Simulation summary

bare (110) face of RuAl, surface Ru atom (bonded to 6 Al and 4 Ru, and to O and Mo of the adsorbate; 0.1 Å below the adsorbate-free surface's top heavy atom) beside reacted MoO2Cl2 (split into Cl2MoO (on Al and Ru) and O (on Al and Ru)), at a coverage of 1.00/nm² by r²SCAN ΔSCF on r²SCAN+rVV10 geometries (remark: its lab check passed, but had no case like this; other products may be lower) => EB(Ru 3d5/2) − EB(substrate Ru 3d5/2) 0.86 eV, initial-state contribution to the Ru 3d5/2 core-level shift relative to the substrate peak 0.86 eV, final-state term of ΔEB(Ru 3d5/2) relative to the substrate peak 0.00 eV